[rMS-RPBEl] α-dititanium trioxide (remark: doubtful: it includes the strain energy of another functional's geometry): ΔH_f = -2.74 eV per atom [expt.: formation enthalpy -1520 kJ/mol (298 K)]
[optB86b-vdW] monoclinic ordered Ta₁.₂₅Nb₀.₇₅C (space group No. 8) (remark: doubtful: it includes the strain energy of another functional's geometry): ΔH_f = -0.62 eV per atom
[r2SCAN+SOC] L12 Cu₃Au (remark: doubtful: it includes the strain energy of another functional's geometry): ΔH_f = -0.06 eV per atom [expt.: formation enthalpy -26.8 kJ/mol (L12)]
[SevenNet-l3i5 (machine-learned potential)] tetragonal Cu₂NiIr (space group No. 99): ΔH_f = 0.11 eV per atom
[MACE-MPA-0 (machine-learned potential)] FeCo4Pd6Cu (space group Pmm2): ΔH_f = 0.02 eV per atom
[r2SCAN+SOC] hexagonal ordered ScTe₀.₅Se₀.₅ (space group No. 187) (remark: doubtful: it includes the strain energy of another functional's geometry): ΔH_f = -1.56 eV per atom
[r2SCAN+rVV10] MoCrAs3P (space group Cm): ΔH_f = -0.24 eV per atom
[PBEsol] CaZnSbH (space group R3m): ΔH_f = -0.53 eV per atom
[PBEsol] hexagonal BaGeAs (space group No. 187): ΔH_f = -0.67 eV per atom
[SevenNet-0 (machine-learned potential)] monoclinic ScBaNaSi₂O₇ (space group No. 11): ΔH_f = -2.99 eV per atom
[HSE06] trigonal MnLiTlRbH₆ (space group No. 156): ΔH_f = -0.05 eV per atom
[PET-MAD-S 1.6 (machine-learned potential)] rhombohedral HgIr₃La₂ (space group No. 166): ΔH_f = -0.54 eV per atom
[r2SCAN] rhombohedral BiSb₂Te₄ (space group No. 166), two-dimensional crystal, 1 monolayer (remark: doubtful: it includes the strain energy of another functional's geometry): ΔH_f = -0.07 eV per atom
[LDA] triclinic Zn₃MgCdO₅ (space group No. 1) (remark: doubtful: it includes the strain energy of another functional's geometry): ΔH_f = -1.89 eV per atom
[PBEsol] TiVGe (space group Pnma): ΔH_f = -0.61 eV per atom
[PBEsol] Ir2Rh3Pt2 (space group C2/m): ΔH_f = 0.00 eV per atom
[MACE-MPA-0 (machine-learned potential)] rhombohedral Ni₅PdTe₆Se₂ (space group No. 160): ΔH_f = -0.27 eV per atom
[LDA] monoclinic SnHf₂Se₅Te (space group No. 8), two-dimensional crystal, 1 monolayer (remark: doubtful: it includes the strain energy of another functional's geometry): ΔH_f = -0.84 eV per atom
[r2SCAN] orthorhombic In₂Rh₄VNb₃ (space group No. 38): ΔH_f = -0.39 eV per atom
[r2SCAN] Mg3V2O8 (space group Cmce): ΔH_f = -2.84 eV per atom
[optB88-vdW] CaTiN2 (space group Pmmn) (remark: doubtful: it includes the strain energy of another functional's geometry): ΔH_f = -1.66 eV per atom
[r2SCAN+rVV10] BaSr2FeSn2O9 (space group P-3m1) (remark: doubtful: it includes the strain energy of another functional's geometry): ΔH_f = -2.44 eV per atom
[LDA] Al8P5As3 (space group Cm) (remark: doubtful: it includes the strain energy of another functional's geometry): ΔH_f = -0.57 eV per atom
[LDA] monoclinic CoSbO₄ (space group No. 15) (remark: doubtful: it includes the strain energy of another functional's geometry): ΔH_f = -1.16 eV per atom
[PBEsol] monoclinic Sc₆Te₂Se (space group No. 12): ΔH_f = -0.96 eV per atom
[LDA] Ni6Cu2SnPb11 (space group Pm) (remark: doubtful: it includes the strain energy of another functional's geometry): ΔH_f = 0.19 eV per atom
[LDA] orthorhombic SrSO₂ (space group No. 41) (remark: doubtful: it includes the strain energy of another functional's geometry): ΔH_f = -2.19 eV per atom
[HSE06] hexagonal GaZn₂Rh (space group No. 194) (remark: doubtful: it includes the strain energy of another functional's geometry): ΔH_f = -0.46 eV per atom
[vdW-DF2] LiTbSe2 (space group R-3m) (remark: doubtful: it includes the strain energy of another functional's geometry): ΔH_f = -1.71 eV per atom
[PET-OMat-S (machine-learned potential)] rhombohedral Sb₃Se₄ (space group No. 166) (remark: doubtful: it includes the strain energy of another functional's geometry): ΔH_f = -0.18 eV per atom
[rVV10] triclinic Cd₂Pb₄O₄Br₃Cl (space group No. 1): ΔH_f = -1.31 eV per atom
[RPA@r2SCAN] tetragonal AgZnPO₄ (silver zinc phosphate) (space group No. 82) (remark: doubtful: it includes the strain energy of another functional's geometry): ΔH_f = -1.81 eV per atom